First-principles data

InIr2Y2 [Immm], biaxial ε_∥ = +1.5%, (100) plane
functional: r2SCAN meta-GGA
a-axis length: 4.314 Å
lattice parameter b: 5.981 Å
c-axis length: 8.445 Å
ρ: 10.32 g/cm³
mean NN distance: 2.791 Å
min. Ir–1NN distance: 2.582 Å

NbIr5 [Cmmm]
functional: MACE-MPA-0 (machine-learned potential)
cell volume per atom: 15.0 A^3/atom

zinc blende Si0.5Ge0.5 [F-43m], uniaxial [110] strain of +2.25%
functional: GGA-PBEsol
theoretical band-gap energy: 0.25 eV
observed: Si0.5Ge0.5 (alloy, amorphous): optical gap = 1.45 eV (film, hydrogenated a-Si,Ge:H, about 50 at.% Ge, glow discharge, Tauc plot)

ZnCaGe [P4/nmm]
functional: PET-OMAD-S (machine-learned potential)
formation energy per atom: -0.54 eV/atom